Simulation summary

When rhombohedral Mg$_{2}$CdTeO$_{6}$ (R3) is calculated with DFT (PBEsol), the elastic tensor component C$_{13}$ is 79.78 GPa, the elastic tensor component C$_{33}$ is 212.2 GPa, the elastic tensor component C$_{44}$ is 47.05 GPa, the ν$_{VRH}$ is 0.316, the isotropic aggregate V$_{P}$ is 6.162 km/s and the polycrystalline shear wave velocity is 3.193 km/s.